{"formula": "SrPt₃Ga₂", "sg": "P6/mmm, #191", "xc": "HISS", "remark": "without LO-TO splitting", "top optical phonon [cm-1]": 247}
{"formula": "Cs₂AgAs", "sg": "Cmcm, #63", "case": "(001)-plane biaxial strain: +1.5%", "xc": "HISS+SOC", "calculated band gap [eV]": 1.81}
{"formula": "ZrTiCo₂Si₂", "sg": "Imma, #74", "xc": "r²SCAN", "mean distance from Ti to its 9 nearest neighbours [Å]": 2.710}
{"formula": "ZrTeS₄", "sg": "P2/m, #10", "xc": "r²SCAN+D3(BJ)", "volume [Å³/atom]": 23.8}
{"formula": "tetragonal germanium monoarsenide", "xc": "r²SCAN", "volume [Å³/atom]": 20.3}
{"formula": "Al₂WO₆", "sg": "P3̄1m, #162", "case": "7.5 GPa", "xc": "HSE06", "calculated smallest direct gap [eV]": 4.368}
{"formula": "α-quartz germanium oxide", "case": "+2.25% shear deformation between [11̄00] and [112̄0]", "xc": "r²SCAN", "mean distance to the nearest neighbour [Å]": 1.742, "shortest distance from Ge to its first shell of neighbours [Å]": 1.741, "longest distance from Ge to its first shell of neighbours [Å]": 1.749}
{"formula": "Te₄As₃PI₄", "sg": "P3m1, #156", "case": "+1.6% axial strain in the [11̄00] direction", "xc": "rVV10", "energy relative to the unstrained cell [meV/atom]": 1.232, "uniaxial stress, positive in tension [GPa]": 0.774}
{"formula": "Mg2TiCu", "sg": "I4/mmm", "xc": "PBEsol", "density of states within about 0.2 eV of the Fermi level [states/eV per atom]": 0.598, "shear modulus (Hill average) [GPa]": 43.31, "Young's modulus (Hill average) [GPa]": 108.0, "elastic constant C11 [GPa]": 115.9, "elastic constant C12 [GPa]": 48.71, "elastic constant C13 [GPa]": 54.45}
{"formula": "Ti₂Mo₂C₃", "sg": "I4/mmm, #139", "xc": "MS-B86bl", "density of states within about 0.2 eV of the Fermi level [states/eV per atom]": 0.519}
{"formula": "phase III nitrate of potash", "case": "(101̄0)-plane biaxial strain: -0.5%", "xc": "PBEsol", "lowest optical phonon at the zone centre (negative if imaginary) [cm⁻¹]": 96.49}
{"formula": "YGaAl2N4", "sg": "Pmm2", "case": "+1.2% uniaxial strain along [010]", "xc": "r²SCAN", "lowest optical phonon at the zone centre (negative if imaginary) [cm⁻¹]": 134.1, "mean electronic relative permittivity": 5.417, "long-wavelength refractive index (mean over directions)": 2.327}